Simulation summary

hafnium indium carbide MAX phase by PBE0 -> formation energy -0.8 eV per atom